First-principles data

Hf1 Se2 [Pca2$_1$, orthorhombic] | DFT (r2SCAN) | cell volume per atom: 22.8 Å3/atom
Y6Pb3GeSi4 [P1] | DFT (PBEsol) | enthalpy of formation: -0.64 eV per atom